ZnZrSb<sub>2</sub> [P4/mmm] was studied in r2SCAN, where its average Bader charge of Zr equals 1.35 e, its average Bader charge of Zn equals 0.07 e and its average Bader charge of Sb equals -0.71 e.
AuLa<sub>2</sub>Sb [Cmcm] was studied in r2SCAN+rVV10, where its average imaginary part of the interband relative permittivity (800–2500 nm) equals 18.
Within r2SCAN, AgPd<sub>4</sub>W [Pmmm] is found to have an ε″ (interband, 0.5 eV) of 39, an ε″ (interband, 0.75 eV) of 33, an ε″ (interband, 1 eV) of 40, an ε″ (interband, 1.25 eV) of 51, an ε″ (interband, 1.5 eV) of 39 and an ε″ (interband, 2 eV) of 28.
Within r2SCAN+U, CrTa2O6 [P42/mnm] is found to have a Cr 3d orbital occupancy per atom of 4.2, a band center ε_3d − E<sub>F</sub> of occupied Cr states of -4.05 eV, a Ta 5d orbital occupancy per atom of 2.4, a band center ε_5d − E<sub>F</sub> of occupied Ta states of -7.24 eV, an O 2p orbital occupancy per atom of 4.9 and a band center ε_2p − E<sub>F</sub> of occupied O states of -6.40 eV.
Ca<sub>4</sub>AsTe<sub>2</sub>Cl [P2/m] was studied in r2SCAN+rVV10, where its Bader volume averaged over Ca sites equals 14.7 Å³, its Bader volume averaged over As sites equals 43.3 Å³, its Bader volume averaged over Te sites equals 47.4 Å³ and its Bader volume averaged over Cl sites equals 34.0 Å³.
Na<sub>3</sub>PS<sub>3</sub> [P2<sub>1</sub>3] was studied in r2SCAN, where its energy above hull (E<sub>hull</sub>) equals 26 meV atom⁻¹, its cohesive energy equals 3.25 eV/atom and its ρ equals 2.14 g/cc.
K<sub>2</sub>SeCl<sub>2</sub>F<sub>4</sub> [I4/mmm] was studied in r2SCAN, where its electron effective mass m* equals 0.98 m₀.
Ni<sub>5</sub>Ce<sub>2</sub>B<sub>4</sub> [C2/m] was studied in r2SCAN, where its PDOS(E<sub>F</sub>) of cerium 5d orbitals per eV per atom of Ce equals 0.41, its PDOS(E<sub>F</sub>) of cerium 4f orbitals per eV per atom of Ce equals 1.66, its PDOS(E<sub>F</sub>) of nickel 3d orbitals per eV per atom of Ni equals 0.45 and its PDOS(E<sub>F</sub>) of boron 2p orbitals per eV per atom of B equals 0.18.
Within r2SCAN, ZrCu<sub>3</sub>Se<sub>4</sub> [P-43m] is found to have an asymmetry parameter of the electric field gradient at Se of 0.00.
LiRhGa2 [Fm-3m] was studied in r2SCAN, where its ε″ (interband, 3 eV) equals 13 and its ε″ (interband, 5 eV) equals 5.4.
Within r2SCAN+U, Cr<sub>3</sub>LiO<sub>8</sub> [C2/m] is found to have an enthalpy of formation of -1.92 eV/atom.
Ca2CuAu3Al4 [P-4m2] was studied in r2SCAN, where its 400–700 nm absorption cross section per volume of a sphere in water in the small-particle limit equals 26 μm²/μm³ and its 700–1350 nm absorption cross section per volume of a sphere in water in the small-particle limit equals 4.2 μm²/μm³.
Within r2SCAN, Ba6CuIn2N [C2/m] is found to have a log-log slope of magnetic moment versus volume of 1.76 and a bulk modulus of 22.8 GPa.
FeSnF<sub>6</sub>·6H<sub>2</sub>O [R-3] was studied in r2SCAN+U+rVV10, where its modulus of the oxygen nuclear quadrupole coupling e²Qq/h equals 9.11 MHz, its highest pure quadrupole resonance frequency of oxygen equals 2.55 MHz, its principal EFG component V<sub>zz</sub> at the F site equals 11.0 ×10²¹ V/m² and its asymmetry parameter of the electric field gradient at F equals 0.24.
HgLa<sub>2</sub>O<sub>2</sub>S<sub>2</sub> [P4<sub>2</sub>/nmc] was studied in r2SCAN, where its Bader volume averaged over La sites equals 19.5 Å³, its Bader volume averaged over Hg sites equals 24.4 Å³, its Bader volume averaged over O sites equals 12.9 Å³ and its Bader volume averaged over S sites equals 28.1 Å³.
Sn<sub>2</sub>Al<sub>3</sub>CuLa<sub>3</sub> [P-62m] was studied in r2SCAN, where its average Bader charge of La equals 1.33 e, its average Bader charge of Cu equals -1.14 e, its average Bader charge of Al equals 0.03 e and its average Bader charge of Sn equals -1.47 e.